Computed values

The step along [011] on the (100) surface of Pt (space group Fm-3m) (unreconstructed, one layer high, from the vicinal (11 -1 1) surface with terraces 15.2 Å wide) was studied in LDA on rescaled PBEsol geometries (remark: the same calculation in r2SCAN+rVV10 missed its lab check; not converged with the slab's thickness or the k-mesh), where its formation energy per step-edge period equals 49 meV and its formation energy per unit length of step edge equals 17.6 meV/Å.
The surface step with line direction [010] on the (100) plane of nickel (space group Fm-3m) (unreconstructed, one layer high, from the vicinal (701) surface with terraces 12.1 Å wide) was studied in RPBE on rescaled PBEsol geometries (remark: the same calculation in r2SCAN+rVV10 missed its lab check), where its formation energy per step-edge period equals 313 meV and its formation energy per unit length of step edge equals 88.0 meV/Å.
The step along [1-10] on the (110) surface of Cu (space group Fm-3m) (unreconstructed, one layer high, from the vicinal (7 7 -1) surface with terraces 12.5 Å wide) was studied in DFT-PBEsol (remark: the same calculation in r2SCAN+rVV10 missed its lab check; not converged with the slab's thickness or the k-mesh), where its formation energy per step-edge period equals 7 meV and its formation energy per unit length of step edge equals 2.6 meV/Å.